DFT results

Formula	Space group	Case	experimental value	Method	Remark	Result
Sn6SSe3Te2	Pm, No. 6	-	-	DFT-PBEsol	-	mean bond length between the Sn site and its 6 nearest neighbours 3.017 Å
L21 Ni2MnGa	-	(001)-plane biaxial strain: -1%	unstrained Ni2MnGa (Fm-3m): saturation moment per atom 1.04 μB	DFT-PBE	-	total magnetic moment per atom 1.03 Bohr magnetons per atom
NbW2C3	P-6m2	P3m1 order with 33% unlike pairs	-	DFT-PBEsol	doubtful	density of states within about 0.4 eV of the Fermi energy 0.297 states/eV per atom
γ-P3N5	Imm2	+1.2% biaxial strain in the (001) plane	-	revTPSS	-	hole conductivity effective mass (directional harmonic mean) 0.996 m0
PtPdTe2S2	Pm, No. 6	-	-	rev-vdW-DF2	-	formation energy from the elements -0.36 eV per atom
CuIn2	Fm-3m, No. 225	fixed AuIn2 cell	-	AM05	-	theoretical band gap 0.00 eV
beta1-Cu3Al	Fm-3m	-	Cu3Al (bcc, Im-3m): Young's modulus 81.4 GPa (polycrystal, 873 K)	DFT-PBE	-	density of states within about 0.2 eV of the Fermi energy 0.274 states/eV per atom; mean Fermi speed 11.72 10⁵ m/s; Hill-averaged shear modulus GH 33.75 GPa; aggregate Young's modulus Y (VRH) 93.23 GPa; elastic constant C11 134.2 GPa; elastic constant C12 129.2 GPa
Cu4Zn4AsP3	P-43m	-1.5% biaxial strain in the (001) plane	-	DFT-PBEsol	-	density of states within about 0.4 eV of the Fermi energy 0.092 states/eV per atom
Li2IrMoO6	R3, No. 146	-	-	DFT-PBEsol	-	formation energy from the elements -1.71 eV per atom
Hf3TiO8	P-4m2, No. 115	-	-	DFT-PBEsol	-	formation energy from the elements -3.36 eV per atom
Ga3SbTe6	R3m	-	-	PBE+D3(BJ)	-	formation energy from the elements -0.16 eV per atom
MgAg6Cl8	Fm-3m	+1.6% biaxial strain in the (110) plane	-	DFT-PBEsol	-	average volume per atom 21.5 Å3/atom
Ru3Pt	Pm-3m, No. 221	-	-	PET-OMat-S (machine-learned potential)	-	K0 284 GPa
Hg2SSe	P-4m2, No. 115	-	-	r2SCAN+D3(BJ)	-	Hill-averaged shear modulus GH 11.69 GPa; aggregate Young's modulus Y (VRH) 32.81 GPa; elastic constant C11 80.51 GPa; elastic constant C12 37.70 GPa; elastic constant C13 52.23 GPa; elastic constant C33 66.26 GPa
MoReS2Se2	P3m1, No. 156	-	-	PBE+D3(BJ)	-	formation energy from the elements -0.55 eV per atom
Cd4HgSe5	R3m, No. 160	-	-	r2SCAN+D4	-	theoretical minimum vertical band gap 0.515 eV